Task: estimate the PBEsol result for Zr$_2$V$_3$Fe in R$\bar{3}$m.
Answer: lattice constant a 5.163 Å and lattice constant c 11.95 Å

Task: estimate the SevenNet-0 (machine-learned potential) result for a neutral hafnium-on-zirconium antisite in ordered Hf$_{0.25}$Zr$_{0.5}$Ti$_{0.25}$O$_2$ in C222 (36-atom cell, from the pure elements).
Answer: formation energy -0.69 eV